Computed values

| Formula | System | Functional | Remark | Quadrupole coupling constant eQV_zz/h for titanium-47 [MHz] |
|---|---|---|---|---|
| anatase TiO2 | titanium-site copper, charge 0, spin 3/2, about C2v symmetry, nucleus: Ti with 6 O at 1.81 to 2.10 Å, 3.15 Å from the atom with the most spin, mean of 2 alike | r²SCAN on HSE06 geometries | not checked against measurements; a lower, rearranged state exists | 17.6 |